At the HSE06 ΔSCF on r²SCAN+rVV10 geometries level, a Ti atom (bonded to 4 Cl, and to O of the surface) of intact adsorbed TiCl4 on OH-terminated anatase TiO2(001) (4.7 terminal OH nm⁻²) (adsorption density 0.78 nm⁻²) (remark: its lab check passed, but had no case like this; the real surface's full reconstruction is left out; a bond of the surface opens; less sure, as electrons probably drifted into a level that the hole pulls down; less sure for a transition metal in a compound) shows a ΔE_B(Ti 2p3/2) relative to the substrate line of -0.07 eV.